DFT results

Crystal; Symmetry; System; Method; Remark; Result
NaClF2; R-3m; (10-10) surface, 5.4 Å film; LDA; -; electron affinity χ 5.03 eV
Cl6 Mg1 V2; No. 12; 2D sheet, 1 monolayer; r2SCAN+D3(BJ); not the ground state; "average nearest-neighbor distance 2.488 angstrom; z_max − z_min of the atomic positions 2.749 angstrom; unit-cell parameter a 3.618 angstrom; b-axis length 18.73 angstrom"
Bi1 Sb4 Sc5; No. 71; -; HSE06; -; near-Fermi-level density of states (DOS, window half-width ≈ 0.4 eV) 0.126 states/eV per atom
Ba1 Cd2 Cs2 S4; No. 12; -; PBEsol; -; "G_Hill 13.13 GPa; E_VRH 33.02 GPa; VRH Poisson's ratio 0.257; speed of sound (longitudinal, polycrystalline) 2.991 km/s; transverse sound velocity vt of the polycrystalline aggregate 1.710 km/s; elastic Debye temperature θD 179.9 K"
As1 Ga3 N1 P1(100) surface; No. 44; slab thickness = 3.7 Å; r2SCAN; -; E_surf 0.57 J/m2
Ag1 Ba4 Ge1; No. 15; neutral Ba vacancy (V_Ba) (site 1 of 2), 24 atoms/cell; HSE06; -; near-Fermi-level density of states (DOS, window half-width ≈ 0.4 eV) 0.704 states/eV per atom
indium antimonide; No. 156; As-for-In substitution (As_In), 1 of 18 replaced; PBEsol; doubtful; "total spin magnetic moment of the cell 0.211 μ_B; largest atomic spin magnetic moment 0.015 μ_B"
Mg2Cd2Se3Te; Cm; neutral Cd interstitial, 32-atom cell; HSE06; -; maximum atomic displacement in the host lattice 0.336 angstrom
Cu2 Pd2 Sn1; No. 12; Pt-for-Pd substitution (Pt_Pd), 1 of 12 replaced; LDA; doubtful: it includes the strain energy of another functional's geometry; ΔE_sub 0.07 eV
Mo1 Pd4(10-11) surface; No. 166; slab thickness = 9.5 Å; vdW-DF3-opt1; doubtful: it includes the strain energy of another functional's geometry; E_surf 2.17 J/m2
Ir1 Mg1 Ni1 Sc1(110) surface; No. 216; slab thickness = 6.6 Å; HSE06; doubtful: it includes the strain energy of another functional's geometry; E_surf 1.65 J/m2
Co4 Ta5 W1; No. 123; -; r2SCAN; -; near-Fermi-level density of states (DOS, window half-width ≈ 0.4 eV) 1.093 states/eV per atom